Computed values

PBEsol gives N(i) in 4H-SiC (4H polytype, charge state -1) (remark: from a small supercell, whose images affect the defect strongly) a nearest-neighbor N–C distance of 1.44 angstrom, a k_stretch(N–C) for the nearest C of 26.0 eV/Å², a nearest-neighbor N–Si distance of 1.65 angstrom, a k_stretch(N–Si) for the nearest Si of 28.6 eV/Å², a distance between N and its 2nd closest neighboring Si atom of 1.94 angstrom and a k_stretch(N–Si) for the 2nd closest Si atom to N of 1.1 eV/Å².